Simulation summary

RbSn2Br5 [I4/mcm, #140] by r²SCAN => formation enthalpy -1.2 eV atom⁻¹
tistarite (Ti2O3) by BLYP => formation enthalpy -3.0 eV atom⁻¹; vs expt.: formation enthalpy -1520.8 kJ/mol (298 K)